| crystal | symmetry | functional | result |
|---|---|---|---|
| CoCu₃Au₄In₄ | P2/m | r2SCAN | mean nearest-neighbour (NN) distance of copper for a coordination number of 10 2.687 Å; mean nearest-neighbour (NN) distance of cobalt for a coordination number of 10 2.666 Å |
| VCuAu | Ama2 | PBEsol | mean nearest-neighbour (NN) distance of copper for a coordination number of 10 2.682 Å |